Relaxed structures from a DFT study of Ta substituting for Cu at the (211) twin boundary in θ-CuAl2

They can include metastable forms and reference structures, such as a clean host or a free molecule. Learned potentials proposed many of the starting structures, and made any amorphous part.

A periodic cell (96 Al, 47 Cu and 1 Ta atoms), relaxed in r2SCAN with the first 24 atoms held:
144
Lattice="6.8402 -4.8015 0 1.689 9.603 0 0 0 28.1067" pbc="T T T"
Cu 1.464 2.077 0.713
Cu 2.308 6.878 0.713
Al 4.456 -0.753 1.02
Al 5.3 4.048 1.02
Al 5.98 -3.622 1.318
Al 6.825 1.18 1.318
Al 1.536 -0.371 1.495
Al 2.381 4.43 1.495
Al 3.8 1.877 1.702
Al 4.644 6.678 1.702
Cu 6.787 -1.255 1.821
Cu 7.631 3.546 1.821
Cu 1.587 2.341 26.371
Cu 2.431 7.142 26.371
Al 5.429 0.671 26.752
Al 6.273 5.473 26.752
Al 0.71 0.084 27.033
Al 1.554 4.885 27.033
Al 2.979 -1.721 27.088
Al 3.823 3.08 27.088
Al 6.177 -1.979 27.387
Al 7.022 2.823 27.387
Cu 3.087 0.707 27.653
Cu 3.932 5.509 27.653
Cu 5.326 0.292 3.048
Cu 6.169 5.093 3.049
Al 1.451 2.045 3.254
Al 2.295 6.847 3.256
Al 5.306 -2.192 3.694
Al 3.009 -0.583 3.665
Al 6.149 2.609 3.692
Al 3.849 4.22 3.665
Al 7.638 -0.097 3.99
Al 8.48 4.705 3.992
Cu 3.802 1.747 4.225
Cu 4.647 6.55 4.226
Cu 2.294 3.202 5.379
Cu 3.138 8.003 5.383
Al 5.299 0.211 5.586
Al 6.142 5.009 5.589
Al 6.803 -2.45 5.9
Al 7.645 2.352 5.9
Al 2.305 0.737 6.037
Al 3.15 5.535 6.039
Al 3.808 -1.908 6.318
Al 4.65 2.894 6.32
Cu 7.642 -0.126 6.531
Cu 8.486 4.677 6.531
Cu 5.304 -3.452 7.689
Cu 6.146 1.35 7.685
Al 2.295 3.128 7.923
Al 3.134 7.927 7.925
Al 6.128 -1.126 8.314
Al 3.805 0.485 8.254
Al 6.97 3.676 8.313
Al 4.648 5.286 8.258
Al 0.817 0.998 8.644
Al 1.657 5.793 8.644
Cu 3.789 -1.99 8.85
Cu 4.635 2.816 8.851
Cu 2.313 -0.543 10.049
Cu 3.154 4.255 10.065
Al 5.297 -3.506 10.21
Al 6.137 1.288 10.207
Al 0.813 3.394 10.503
Al 1.673 8.188 10.49
Al 3.199 1.778 10.718
Al 4.033 6.583 10.712
Al 5.494 3.985 10.948
Al 4.645 -0.814 10.96
Cu 0.808 0.913 11.179
Cu 1.639 5.703 11.178
Cu 6.981 2.462 12.235
Cu 6.117 -2.35 12.251
Al 2.279 -0.698 12.61
Al 3.14 4.124 12.62
Al 7.008 -0.084 12.932
Al 7.897 4.706 12.929
Al 4.751 1.71 12.977
Al 5.587 6.506 12.994
Al 1.54 1.96 13.237
Al 2.372 6.768 13.243
Cu 4.611 -0.723 13.51
Cu 5.504 4.08 13.492
Cu 6.237 -2.073 14.694
Cu 7.054 2.681 14.703
Al 3.223 0.714 14.982
Al 4.071 5.523 14.969
Al 1.721 3.566 15.239
Al 2.566 8.38 15.284
Al 6.989 5.148 15.442
Al 6.105 0.361 15.469
Al 4.723 2.911 15.648
Al 3.869 -1.906 15.665
Cu 0.875 1.192 15.777
Cu 1.725 6.044 15.815
Cu 2.395 -0.331 17.037
Al 6.17 -2.13 17.228
Ta 3.175 4.454 17.193
Al 7.085 2.708 17.285
Al 4.76 0.535 17.74
Al 5.625 5.394 17.708
Al 2.31 2.029 17.769
Al 3.229 7.054 17.77
Al 0.057 0.037 18.035
Al 7.611 0.025 18.178
Cu 3.912 -1.75 18.297
Cu 4.782 2.989 18.356
Cu 5.429 -3.241 19.46
Cu 6.277 1.599 19.526
Al 2.399 -0.224 19.637
Al 3.257 4.606 19.85
Al 1.754 7.243 20.038
Al 5.418 -0.771 20.122
Al 0.914 2.416 20.072
Al 6.266 4.047 20.171
Al 4.796 6.741 20.445
Al 3.911 1.86 20.463
Cu 0.074 0.103 20.652
Cu 0.872 4.91 20.718
Cu 2.394 3.417 21.845
Cu 3.272 8.262 21.812
Al 5.437 -3.134 22.031
Al 6.247 1.654 22.081
Al 3.929 -0.489 22.359
Al 4.743 4.298 22.364
Al 2.454 5.916 22.422
Al 1.561 1.109 22.469
Al 6.89 -1.013 22.81
Al 7.745 3.787 22.763
Cu 3.909 1.956 23.004
Cu 4.782 6.792 22.977
Cu 5.4 0.529 24.205
Cu 6.238 5.329 24.171
Al 2.423 3.507 24.348
Al 3.269 8.297 24.339
Al 6.876 -3.394 24.637
Al 7.745 1.407 24.613
Al 4.532 -1.794 24.826
Al 5.373 3.006 24.829
Al 3.071 0.798 25.109
Al 3.921 5.615 25.096
Cu 6.91 -0.909 25.329
Cu 7.749 3.887 25.307

A periodic cell (96 Al, 47 Cu and 1 Ta atoms), relaxed in r2SCAN with the first 24 atoms held:
144
Lattice="6.8402 -4.8015 0 1.689 9.603 0 0 0 28.1067" pbc="T T T"
Cu 1.464 2.077 0.713
Cu 2.308 6.878 0.713
Al 4.456 -0.753 1.02
Al 5.3 4.048 1.02
Al 5.98 -3.622 1.318
Al 6.825 1.18 1.318
Al 1.536 -0.371 1.495
Al 2.381 4.43 1.495
Al 3.8 1.877 1.702
Al 4.644 6.678 1.702
Cu 6.787 -1.255 1.821
Cu 7.631 3.546 1.821
Cu 1.587 2.341 26.371
Cu 2.431 7.142 26.371
Al 5.429 0.671 26.752
Al 6.273 5.473 26.752
Al 0.71 0.084 27.033
Al 1.554 4.885 27.033
Al 2.979 -1.721 27.088
Al 3.823 3.08 27.088
Al 6.177 -1.979 27.387
Al 7.022 2.823 27.387
Cu 3.087 0.707 27.653
Cu 3.932 5.509 27.653
Cu 5.334 0.299 3.051
Cu 6.177 5.101 3.056
Al 1.467 2.066 3.262
Al 2.312 6.868 3.264
Al 5.321 -2.183 3.702
Al 3.017 -0.557 3.67
Al 6.166 2.616 3.705
Al 3.862 4.244 3.664
Al 7.648 -0.078 3.996
Al 8.493 4.726 3.994
Cu 3.82 1.769 4.226
Cu 4.666 6.575 4.231
Cu 2.32 3.238 5.389
Cu 3.165 8.042 5.394
Al 5.323 0.241 5.6
Al 6.169 5.058 5.619
Al 6.828 -2.394 5.927
Al 7.677 2.403 5.91
Al 3.177 5.574 6.039
Al 2.342 0.775 6.053
Al 3.834 -1.872 6.342
Al 4.677 2.926 6.322
Cu 0.831 4.723 6.542
Cu 1.681 9.543 6.538
Cu 5.349 -3.377 7.732
Cu 6.182 1.396 7.7
Al 2.321 3.192 7.946
Al 3.198 8.026 7.939
Al 4.694 5.365 8.247
Al 3.839 0.554 8.27
Al 7.004 3.739 8.303
Al 6.22 -1.068 8.417
Al 1.708 5.888 8.642
Al 0.856 1.079 8.683
Cu 3.85 -1.909 8.905
Cu 4.686 2.879 8.868
Cu 3.181 4.344 10.032
Cu 2.384 -0.439 10.103
Al 6.176 1.312 10.204
Al 5.344 -3.425 10.282
Al 1.736 8.353 10.447
Al 3.233 1.868 10.73
Al 0.86 3.552 10.704
Al 4.065 6.679 10.701
Al 5.481 4.119 10.951
Al 4.692 -0.716 11.092
Cu 0.837 1 11.233
Cu 1.715 5.912 11.155
Cu 6.123 -2.244 12.337
Al 7.035 2.543 12.352
Al 3.168 4.157 12.563
Al 2.29 -0.572 12.674
Al 4.703 1.649 13.121
Al 7.923 4.936 13.078
Al 5.545 6.528 13.055
Ta 7.378 -0.025 13.333
Al 1.537 2.115 13.317
Al 2.588 6.76 13.343
Cu 4.595 -0.729 13.647
Cu 5.456 4.083 13.582
Cu 6.119 -2.243 14.778
Cu 6.987 2.563 14.773
Al 3.124 0.719 15.106
Al 4.121 5.487 15.172
Al 2.462 8.325 15.458
Al 6.013 0.277 15.596
Al 1.519 3.495 15.591
Al 6.922 5.042 15.592
Al 3.843 -1.898 15.806
Al 4.678 2.874 15.79
Cu 1.722 5.936 15.823
Cu 0.8 1.121 15.932
Cu 2.301 -0.369 17.161
Cu 3.166 4.418 17.154
Al 7.03 2.629 17.342
Al 6.171 -2.14 17.357
Al 4.62 0.511 17.781
Al 2.337 2.095 17.814
Al 5.477 5.306 17.777
Al 3.157 6.897 17.765
Al 0.848 4.806 18.102
Al 8.516 4.771 18.113
Cu 3.823 -1.827 18.337
Cu 4.695 2.982 18.344
Cu 5.359 -3.275 19.479
Cu 6.2 1.517 19.497
Al 2.349 -0.273 19.704
Al 3.204 4.521 19.699
Al 0.868 2.38 20.012
Al 1.705 7.185 20.007
Al 5.352 -0.809 20.132
Al 6.196 3.989 20.14
Al 4.694 6.644 20.447
Al 3.854 1.843 20.454
Cu 0.865 4.858 20.646
Cu 0.01 0.058 20.65
Cu 2.371 3.4 21.814
Cu 3.208 8.196 21.811
Al 5.375 -3.175 22.031
Al 6.225 1.625 22.038
Al 3.873 -0.531 22.375
Al 1.547 1.072 22.424
Al 4.719 4.271 22.377
Al 2.389 5.874 22.423
Al 6.868 -1.045 22.776
Al 7.706 3.756 22.775
Cu 3.885 1.941 22.988
Cu 4.732 6.743 22.979
Cu 5.385 0.508 24.177
Cu 6.226 5.312 24.18
Al 2.401 3.491 24.331
Al 3.246 8.286 24.329
Al 6.878 -3.403 24.616
Al 7.728 1.392 24.62
Al 4.516 -1.818 24.822
Al 5.361 2.986 24.823
Al 3.058 0.784 25.104
Al 3.9 5.585 25.102
Cu 6.898 -0.923 25.317
Cu 7.743 3.882 25.314

A periodic cell (96 Al and 48 Cu atoms), relaxed in r2SCAN with the first 24 atoms held:
144
Lattice="6.8402 -4.8015 0 1.689 9.603 0 0 0 28.1067" pbc="T T T"
Cu 1.464 2.077 0.713
Cu 2.308 6.878 0.713
Al 4.456 -0.753 1.02
Al 5.3 4.048 1.02
Al 5.98 -3.622 1.318
Al 6.825 1.18 1.318
Al 1.536 -0.371 1.495
Al 2.381 4.43 1.495
Al 3.8 1.877 1.702
Al 4.644 6.678 1.702
Cu 6.787 -1.255 1.821
Cu 7.631 3.546 1.821
Cu 1.587 2.341 26.371
Cu 2.431 7.142 26.371
Al 5.429 0.671 26.752
Al 6.273 5.473 26.752
Al 0.71 0.084 27.033
Al 1.554 4.885 27.033
Al 2.979 -1.721 27.088
Al 3.823 3.08 27.088
Al 6.177 -1.979 27.387
Al 7.022 2.823 27.387
Cu 3.087 0.707 27.653
Cu 3.932 5.509 27.653
Cu 5.319 0.286 3.055
Cu 6.163 5.088 3.055
Al 1.446 2.042 3.262
Al 2.29 6.843 3.264
Al 5.301 -2.2 3.707
Al 2.993 -0.588 3.679
Al 6.143 2.603 3.702
Al 3.838 4.214 3.68
Al 7.628 -0.105 4.006
Al 8.467 4.703 4.012
Cu 3.79 1.742 4.233
Cu 4.638 6.545 4.236
Cu 2.275 3.189 5.405
Cu 3.119 7.999 5.402
Al 5.276 0.189 5.596
Al 6.126 5.011 5.609
Al 6.772 -2.458 5.94
Al 7.629 2.344 5.924
Al 3.134 5.531 6.048
Al 2.285 0.727 6.055
Al 4.629 2.89 6.334
Al 3.778 -1.927 6.358
Cu 7.621 -0.138 6.559
Cu 8.46 4.672 6.567
Cu 6.108 1.336 7.685
Cu 5.274 -3.469 7.756
Al 2.248 3.117 7.961
Al 3.104 7.92 7.956
Al 3.773 0.461 8.27
Al 4.604 5.29 8.281
Al 6.118 -1.141 8.382
Al 6.949 3.649 8.357
Al 0.767 0.99 8.716
Al 1.613 5.802 8.694
Cu 3.756 -1.991 8.906
Cu 4.603 2.824 8.873
Cu 2.245 -0.559 10.098
Cu 3.095 4.285 10.078
Al 6.077 1.263 10.165
Al 5.244 -3.505 10.296
Al 3.014 1.802 10.571
Al 1.589 8.177 10.582
Al 0.733 3.448 10.655
Al 3.972 6.59 10.761
Al 4.595 -0.805 11.024
Al 5.447 3.958 11.005
Cu 0.727 0.879 11.282
Cu 1.574 5.756 11.279
Cu 6.061 -2.349 12.356
Al 6.745 2.063 12.601
Al 3.074 4.17 12.612
Al 2.288 -0.625 12.686
Al 4.207 1.73 12.949
Al 7.705 4.703 12.929
Al 5.517 6.525 13.03
Cu 7.475 -0.398 13.266
Al 1.449 1.954 13.401
Al 2.472 6.782 13.35
Cu 4.68 -0.639 13.565
Cu 5.368 3.998 13.562
Cu 6.233 -2.049 14.8
Cu 7.197 2.93 14.817
Al 3.27 0.766 15.145
Al 4.151 5.561 15.109
Al 6.212 0.518 15.32
Al 2.663 8.498 15.344
Al 1.669 3.651 15.521
Al 7.088 5.269 15.583
Al 3.934 -1.845 15.758
Al 4.788 2.952 15.778
Cu 1.812 6.118 15.859
Cu 0.959 1.307 15.95
Cu 3.26 4.56 17.138
Cu 2.422 -0.257 17.157
Al 6.28 -1.99 17.343
Al 7.14 2.808 17.342
Al 4.813 0.61 17.653
Al 5.576 5.417 17.748
Al 2.456 2.221 17.809
Al 3.273 7.041 17.767
Al 0.11 0.131 18.096
Al 0.944 4.954 18.056
Cu 3.944 -1.706 18.306
Cu 4.78 3.081 18.307
Cu 5.44 -3.167 19.476
Cu 6.29 1.626 19.461
Al 2.44 -0.187 19.701
Al 3.277 4.615 19.682
Al 0.937 2.473 20.006
Al 1.782 7.278 19.997
Al 5.424 -0.695 20.117
Al 6.27 4.092 20.124
Al 3.933 1.936 20.418
Al 4.769 6.735 20.416
Cu 0.086 0.148 20.636
Cu 0.934 4.947 20.624
Cu 2.428 3.475 21.802
Cu 3.271 8.271 21.802
Al 5.431 -3.11 22.032
Al 6.278 1.688 22.023
Al 3.929 -0.479 22.358
Al 1.596 1.145 22.416
Al 4.773 4.323 22.358
Al 2.436 5.946 22.417
Al 6.919 -0.978 22.758
Al 7.76 3.821 22.76
Cu 3.931 1.992 22.964
Cu 4.775 6.792 22.964
Cu 5.414 0.548 24.171
Cu 6.256 5.349 24.173
Al 2.425 3.51 24.332
Al 3.27 8.312 24.333
Al 6.905 -3.386 24.605
Al 7.748 1.416 24.607
Al 4.533 -1.78 24.821
Al 5.379 3.019 24.822
Al 3.081 0.815 25.088
Al 3.924 5.616 25.089
Cu 6.912 -0.905 25.313
Cu 7.757 3.897 25.312

A slab (96 Al, 47 Cu and 1 Ta atoms), relaxed in r2SCAN with the first 24 atoms held:
144
Lattice="6.8402 -4.8015 0 1.689 9.603 0 0 0 39.64" pbc="T T F"
Cu 1.571 2.317 17.955
Cu 2.416 7.118 17.955
Al 5.417 0.649 18.338
Al 6.262 5.45 18.338
Al 0.703 0.057 18.611
Al 1.547 4.858 18.611
Al 2.96 -1.743 18.666
Al 3.805 3.059 18.666
Al 6.166 -2.003 18.966
Al 7.01 2.799 18.966
Cu 3.075 0.682 19.226
Cu 3.92 5.484 19.226
Cu 1.445 2.041 20.403
Cu 2.289 6.843 20.403
Al 4.431 -0.789 20.708
Al 5.276 4.013 20.708
Al 5.963 -3.666 20.989
Al 6.808 1.135 20.989
Al 1.511 -0.405 21.178
Al 2.356 4.396 21.178
Al 3.778 1.839 21.382
Al 4.623 6.64 21.382
Cu 6.763 -1.296 21.505
Cu 7.607 3.505 21.505
Al 6.602 5.629 6.169
Cu 6.132 -1.794 6.326
Al 3.393 1.127 6.744
Al 4.034 5.687 6.657
Al 3.035 8.094 6.686
Al 6.172 0.561 7.044
Al 1.623 3.586 6.956
Ta 0.721 1.038 7.146
Al 5.098 3.204 7.225
Cu 7.564 3.735 7.223
Al 3.99 -1.709 7.377
Cu 1.709 6.063 7.504
Cu 2.451 -0.302 8.716
Cu 3.28 4.467 8.66
Al 6.317 -2.14 8.948
Al 5.821 5.3 9
Al 7.096 2.515 9.155
Al 2.314 2.153 9.264
Al 4.787 0.503 9.359
Al 3.312 6.915 9.367
Al 0.123 -0.01 9.638
Al 0.936 4.77 9.691
Cu 3.94 -1.81 9.9
Cu 4.73 3.001 9.86
Cu 5.399 -3.297 11.031
Cu 6.212 1.523 11.159
Al 3.27 4.538 11.243
Al 2.438 -0.283 11.28
Al 0.928 2.4 11.572
Al 6.243 4.024 11.635
Al 1.762 7.209 11.574
Al 5.425 -0.827 11.719
Al 3.888 1.876 12.007
Al 4.762 6.669 12.01
Cu 0.072 0.08 12.204
Cu 0.925 4.885 12.242
Cu 2.416 3.413 13.379
Cu 3.243 8.205 13.383
Al 5.41 -3.177 13.598
Al 6.254 1.638 13.649
Al 3.893 -0.525 13.923
Al 4.758 4.272 13.924
Al 1.568 1.092 13.995
Al 2.416 5.888 14.022
Al 6.893 -1.046 14.345
Al 7.743 3.774 14.339
Cu 3.902 1.949 14.567
Cu 4.756 6.746 14.552
Cu 5.383 0.497 15.743
Cu 6.239 5.303 15.742
Al 2.404 3.466 15.914
Al 3.25 8.269 15.91
Al 6.886 -3.414 16.186
Al 7.715 1.391 16.2
Al 4.515 -1.824 16.404
Al 5.36 2.98 16.409
Al 3.053 0.773 16.677
Al 3.906 5.582 16.669
Cu 6.893 -0.933 16.895
Cu 7.74 3.873 16.896
Cu 5.306 0.255 22.738
Cu 6.15 5.056 22.738
Al 1.436 2.01 22.946
Al 2.282 6.814 22.946
Al 5.287 -2.231 23.383
Al 2.982 -0.616 23.352
Al 6.134 2.569 23.384
Al 3.827 4.185 23.353
Al 7.614 -0.129 23.688
Al 8.459 4.67 23.689
Cu 3.783 1.712 23.919
Cu 4.628 6.513 23.92
Cu 2.274 3.174 25.079
Cu 3.119 7.976 25.081
Al 5.279 0.173 25.291
Al 6.124 4.974 25.291
Al 6.776 -2.479 25.612
Al 7.622 2.322 25.613
Al 2.28 0.709 25.732
Al 3.125 5.511 25.734
Al 3.783 -1.952 26.025
Al 4.628 2.849 26.024
Cu 7.62 -0.154 26.24
Cu 8.464 4.648 26.24
Cu 5.28 -3.489 27.415
Cu 6.124 1.312 27.415
Al 2.282 3.127 27.643
Al 3.128 7.929 27.642
Al 6.114 -1.158 28.04
Al 3.775 0.472 27.959
Al 6.959 3.644 28.04
Al 4.62 5.273 27.961
Al 0.789 0.984 28.366
Al 1.634 5.785 28.366
Cu 3.778 -1.999 28.565
Cu 4.622 2.802 28.564
Cu 2.296 -0.524 29.79
Cu 3.14 4.276 29.791
Al 5.292 -3.508 29.98
Al 6.136 1.293 29.98
Al 0.777 3.425 30.211
Al 1.621 8.226 30.21
Al 3.148 1.79 30.335
Al 3.991 6.592 30.334
Al 4.648 -0.864 30.666
Al 5.492 3.937 30.666
Cu 0.771 0.963 30.915
Cu 1.615 5.765 30.915
Cu 6.135 -2.361 32.166
Cu 6.979 2.44 32.166
Al 2.433 -0.304 32.391
Al 3.276 4.497 32.392
Al 6.935 -0.046 32.59
Al 7.778 4.756 32.588
Al 5.432 6.499 32.65
Al 4.587 1.698 32.652
Al 1.74 2.346 32.754
Al 2.585 7.148 32.754
Cu 4.656 -0.75 33.154
Cu 5.499 4.051 33.154

A slab (96 Al, 47 Cu and 1 Ta atoms), relaxed in r2SCAN with the first 24 atoms held:
144
Lattice="6.8402 -4.8015 0 1.689 9.603 0 0 0 39.64" pbc="T T F"
Cu 1.571 2.317 17.955
Cu 2.416 7.118 17.955
Al 5.417 0.649 18.338
Al 6.262 5.45 18.338
Al 0.703 0.057 18.611
Al 1.547 4.858 18.611
Al 2.96 -1.743 18.666
Al 3.805 3.059 18.666
Al 6.166 -2.003 18.966
Al 7.01 2.799 18.966
Cu 3.075 0.682 19.226
Cu 3.92 5.484 19.226
Cu 1.445 2.041 20.403
Cu 2.289 6.843 20.403
Al 4.431 -0.789 20.708
Al 5.276 4.013 20.708
Al 5.963 -3.666 20.989
Al 6.808 1.135 20.989
Al 1.511 -0.405 21.178
Al 2.356 4.396 21.178
Al 3.778 1.839 21.382
Al 4.623 6.64 21.382
Cu 6.763 -1.296 21.505
Cu 7.607 3.505 21.505
Cu 6.272 -1.969 6.478
Cu 7.117 2.833 6.477
Al 3.36 1.131 6.884
Al 4.203 5.931 6.882
Al 6.203 0.481 6.981
Al 1.709 3.539 7.049
Al 7.048 5.282 6.98
Al 2.553 8.34 7.05
Al 4.051 -1.523 7.247
Al 4.896 3.281 7.245
Cu 0.912 1.224 7.472
Cu 1.756 6.025 7.471
Cu 2.389 -0.254 8.72
Cu 3.234 4.548 8.72
Al 6.265 -2.078 8.968
Al 7.11 2.723 8.967
Al 4.765 0.573 9.3
Al 5.61 5.375 9.299
Al 2.396 2.207 9.424
Al 3.24 7.008 9.423
Al 0.068 0.078 9.654
Al 0.912 4.881 9.654
Cu 3.915 -1.742 9.848
Cu 4.76 3.06 9.848
Cu 5.395 -3.214 11.07
Cu 6.24 1.588 11.071
Al 2.408 -0.233 11.269
Al 3.252 4.569 11.269
Al 0.891 2.431 11.591
Al 1.735 7.233 11.59
Al 5.387 -0.742 11.685
Al 6.231 4.06 11.686
Al 3.903 1.909 11.993
Al 4.747 6.71 11.992
Cu 0.053 0.1 12.217
Cu 0.897 4.902 12.218
Cu 2.396 3.431 13.382
Cu 3.241 8.233 13.382
Al 5.397 -3.158 13.615
Al 6.242 1.644 13.616
Al 3.895 -0.511 13.93
Al 4.74 4.29 13.931
Al 1.564 1.108 13.999
Al 2.41 5.91 13.999
Al 6.888 -1.024 14.344
Al 7.733 3.779 14.345
Cu 3.902 1.959 14.552
Cu 4.747 6.761 14.551
Cu 5.386 0.512 15.75
Cu 6.231 5.314 15.75
Al 2.4 3.476 15.913
Al 3.244 8.276 15.913
Al 6.879 -3.411 16.192
Al 7.723 1.391 16.192
Al 4.513 -1.813 16.404
Al 5.356 2.99 16.404
Al 3.059 0.783 16.672
Al 3.903 5.587 16.671
Cu 6.893 -0.929 16.896
Cu 7.738 3.872 16.896
Cu 5.308 0.253 22.736
Cu 6.151 5.056 22.748
Al 1.435 2.004 22.94
Al 2.286 6.817 22.952
Al 5.292 -2.232 23.38
Al 2.976 -0.622 23.355
Al 6.136 2.567 23.378
Al 3.83 4.18 23.351
Al 7.627 -0.138 23.669
Al 8.462 4.664 23.701
Cu 3.785 1.697 23.917
Cu 4.633 6.51 23.933
Cu 2.29 3.159 25.073
Cu 3.133 7.966 25.107
Al 5.29 0.147 25.278
Al 6.138 4.982 25.304
Al 6.79 -2.494 25.611
Al 7.642 2.318 25.591
Al 2.284 0.7 25.759
Al 3.145 5.497 25.758
Al 4.657 2.836 26
Al 3.795 -1.96 26.059
Cu 7.637 -0.159 26.194
Cu 8.481 4.661 26.254
Cu 5.282 -3.482 27.426
Cu 6.157 1.292 27.38
Al 2.295 3.093 27.598
Al 3.146 7.947 27.651
Al 3.801 0.397 27.937
Al 6.091 -1.158 27.968
Al 6.927 3.633 27.95
Al 4.645 5.255 27.99
Al 1.665 5.754 28.325
Al 0.796 1.017 28.484
Cu 4.63 2.724 28.526
Cu 3.775 -2.038 28.669
Cu 2.241 -0.576 29.847
Cu 3.189 4.215 29.767
Al 5.376 -3.476 29.991
Al 6.205 1.197 29.989
Al 0.74 3.477 30.147
Al 1.541 8.289 30.135
Al 3.388 1.651 30.358
Al 5.566 3.815 30.55
Al 4.16 6.449 30.566
Al 4.567 -0.859 30.789
Cu 1.705 5.743 30.816
Ta 0.888 1.088 31.365
Cu 5.894 -2.227 32.326
Cu 7.377 2.469 32.269
Al 2.494 3.322 32.291
Al 2.869 8.299 32.456
Al 7.126 4.946 32.583
Al 7.004 0.007 32.661
Al 5.037 1.984 32.752
Cu 4.661 4.522 32.763
Al 5.183 6.972 33.113
Al 2.736 0.744 33.194
Al 2.64 5.857 33.236
Cu 4.723 -0.45 33.366
